According to r²SCAN+rVV10, Si₂Te (Cmcm) (at 2 GPa) has a DOS within ~0.2 eV of EF of 0.120 states/eV per atom.
According to HSE06, Hf₄PtZn (Cmmm) has a DOS within ~0.2 eV of EF of 0.483 states/eV per atom.
According to HSE06, CoNi₂Al (R3̄m) has a DOS within ~0.2 eV of EF of 0.458 states/eV per atom, a spin polarisation near the Fermi level of -51.34 % and a max. atomic spin moment ms of 2.070 μB.
At the PBEsol level, PdPt2Al3 (P4/mmm) (on the lattice of PdNi2Al3) shows a DOS within ~0.2 eV of EF of 0.298 states/eV per atom, an isotropically averaged Drude plasma energy of 7.761 eV, an in-plane Drude plasma frequency of 8.009 eV, a free-carrier plasma energy in the c direction of 7.239 eV, an orientationally averaged ρλ figure of merit of 8.272 10⁻¹⁶ Ω m² and a resistivity–mean free path product in the basal plane of 7.545 10⁻¹⁶ Ω m².
According to HSE06, MoRu₃Al₂ (P4/mmm) has a DOS within ~0.2 eV of EF of 0.356 states/eV per atom, a polycrystalline shear modulus in the Voigt-Reuss-Hill approximation of 114.5 GPa, a Young's modulus (Voigt–Reuss–Hill average) of 297.5 GPa, a second-order elastic constant C11 of 345.7 GPa, a second-order elastic constant C12 of 199.2 GPa and a second-order elastic constant C13 of 177.7 GPa.
According to r²SCAN+SOC, CuBiOTe (P4/nmm) (-0.75% uniaxial strain along [100]) has a DOS within ~0.2 eV of EF of 0.101 states/eV per atom.
According to AM05, TiCoAl (I4mm) (-1.5% uniaxial strain along [001]) has a DOS within ~0.2 eV of EF of 0.959 states/eV per atom, a Fermi-surface average of vF of 2.237 10⁵ m/s, an isotropically averaged Drude plasma energy of 3.455 eV, an in-plane Drude plasma frequency of 3.378 eV, a free-carrier plasma energy in the c direction of 3.604 eV and an orientationally averaged ρλ figure of merit of 11.71 10⁻¹⁶ Ω m².
According to HSEsol, CaCuNiGa₂ (I4̄m2) has a DOS within ~0.2 eV of EF of 0.373 states/eV per atom.
According to PBEsol, AgCu2Pt (P-6m2) has a DOS within ~0.2 eV of EF of 0.348 states/eV per atom, a Fermi-surface average of vF of 8.711 10⁵ m/s, a polycrystalline shear modulus in the Voigt-Reuss-Hill approximation of 62.94 GPa, a Young's modulus (Voigt–Reuss–Hill average) of 168.7 GPa, a second-order elastic constant C11 of 293.9 GPa and a second-order elastic constant C12 of 143.8 GPa.
At the GW (G0W0 from PBE) level, B1 VC (+3.38% shear strain between [110] and [001]) shows a DOS within ~0.2 eV of EF of 0.476 states/eV per atom and a Fermi-surface average of vF of 5.535 10⁵ m/s.
At the rVV10 level, GeTe2 (P-3m1) (on the lattice of SiTe2) shows a DOS within ~0.2 eV of EF of 0.825 states/eV per atom and a Fermi-surface average of vF of 5.943 10⁵ m/s.
According to HISS, MgAu₂AgAl₂ (P3̄m1) has a DOS within ~0.2 eV of EF of 0.241 states/eV per atom.